Computed values

* Li1 N2 Re1 [P6_3/mmc, No. 194]: r2SCAN meta-GGA density 10.04 g/cm³, energy above competing phases -237 meV/atom, cohesive energy 5.34 eV/atom
* 2H-BaMnO3 [P63/mmc]: HSE06 hybrid DFT density 5.83 g/cm³; vs measured: BaMnO3 (β, hexagonal, P63/mmc): density 6.07 g/cm³ (pycnometry)
* B2 Co1 Fe5 [C2/m, No. 12]: r2SCAN meta-GGA density 7.48 g/cm³, energy above competing phases 74 meV/atom, cohesive energy 5.22 eV/atom, states at Fermi level 0.39 per eV per atom
* Al1 O4 Rb1 Ti1 [Imm2, No. 44]: r2SCAN meta-GGA density 3.04 g/cm³, energy above competing phases 21 meV/atom, cohesive energy 5.95 eV/atom